Task: estimate the DFT (r2SCAN) result for Pb2Sn2SeTe3 (space group R-3m).
Answer: a-axis length 4.499 angstrom and c lattice constant 44.09 angstrom

Task: estimate the DFT-LDA result for substitutional Hf on the In site (site 2 of 2) in indium gallium phosphide In2Ga5P7 (space group Cm) (1 in every 4 substituted) (remark: doubtful).
Answer: total spin moment per cell 0.157 μB and maximum site-projected spin moment 0.051 μB

Q: What does hybrid DFT (HSE06) give for the (100) surface of Nb2WTiO8 (space group Cmmm) (10.2 Å film) (remark: doubtful: it includes the strain energy of another functional's geometry)?
A: The specific surface energy is 0.96 J m-2.

Task: estimate the BEEF-vdW result for the tin lead mercury selenide Sn4PbHgSe6 (space group C2/m) (remark: doubtful: it includes the strain energy of another functional's geometry).
Answer: E_form -0.37 eV per atom